Computed values

* ordered Ga0.5Al0.5As (No. 156): GFN1-xTB (tight binding) V/N 22.8 Å^3/atom
* Ir3Ru7 (No. 156), Mn substituting for Ru (site 6 of 7), 4.76% Mn: PW91 electronic DOS in a window of about ±0.4 eV centered on the Fermi energy 0.861 states/eV per atom
* VSe2 (No. 164): PBE+D3(BJ) (remark: not the ground state) magnetization M 0.13 μB per atom
* Al4P2AsSb (Pm): revTPSS average electron effective mass 0.30 m_e
* MgZn2Se3 (Imm2): TPSS (remark: doubtful: it includes the strain energy of another functional's geometry) formation energy per atom -0.89 eV per atom
* ordered NbAs0.5P0.5 (No. 1), Mo substituting for Nb (site 2 of 4), 1 in 12: r2SCAN+rVV10 (remark: doubtful: it includes the strain energy of another functional's geometry) substitution energy 0.99 eV
* ordered Na0.5Li0.5NbO3 (No. 146), neutral Nb vacancy defect (3-fold site), 40-atom cell: PBE avg. 1NN radial relaxation around the defect (+ outward, − inward) 0.765 Å, largest displacement magnitude among host-lattice atoms 1.388 Å
* ordered Cd0.5Zn0.5Te (No. 122): bond-order (force field) V/N 30.5 Å^3/atom
* SnPbO2 (No. 99), freestanding sheet, 1 layer: LDA theoretical energy band gap 2.49 eV
* Ga3PAs2(0 1 0) slab (No. 44), 17.8 Å film: LDA electron affinity 4.18 eV
* ordered ScAl0.5Ga0.5O3 (No. 146): PBEsol average electron effective mass 2.51 m_e
* MgZnTe2 (R3m), (11-20) surface, 4.4 Å film: LDA (remark: doubtful: it includes the strain energy of another functional's geometry) E_surf 0.35 J/m²
* BN, S substituting for N in a sheet, 1 in 16: r²SCAN substitution energy 4.94 eV
* ordered GaAs0.6Sb0.4 (No. 8): PBE V/N 26.1 Å^3/atom
* Ti4C3N (No. 166): PBEsol electronic DOS in a window of about ±0.4 eV centered on the Fermi energy 0.218 states/eV per atom
* AgKBr2(10-10) slab (No. 164), 14.7 Å film: PBE+D3 (remark: doubtful: it includes the strain energy of another functional's geometry) E_surf 0.25 J/m²
* ZrHf2CN2(10-10) slab (No. 164), 8.4 Å film: PBE (remark: doubtful: it includes the strain energy of another functional's geometry) E_surf 2.82 J/m²
* In2Ga2P3Sb (Cmm2), neutral Sb-on-Ga antisite, 32-atom cell, from the pure elements: PET-OMat-S (machine-learned potential) energy of formation 1.65 eV
* Al6CuPt2 (No. 139): PBE electronic DOS in a window of about ±0.2 eV centered on the Fermi energy 0.368 states/eV per atom
* α-ZrSi (Pnma), (010) surface, 7.6 Å film: PBE mean distance to the closest neighbouring atom 2.557 Å, slab thickness d between the centres of the outermost atoms 5.813 Å, min. internuclear distance 2.407 Å
* K (Im-3m), (111) surface, 7.6 Å film: PBE E_surf 0.13 J/m²; vs lab value: K (bcc, Im-3m): mean surface energy 0.149 J/m²
* Ru (Fm-3m), (111) surface, 10.9 Å film: PBEsol electronic DOS in a window of about ±0.2 eV centered on the Fermi energy 1.232 states/eV per atom
* ZrPI (No. 156), freestanding sheet, 1 layer: AM05 (remark: doubtful: it includes the strain energy of another functional's geometry) formation energy per atom -0.89 eV per atom
* GaAu, (001)-oriented film, about 10 Å thick, with Al for the outermost Ga: PBE work function φ 4.20 eV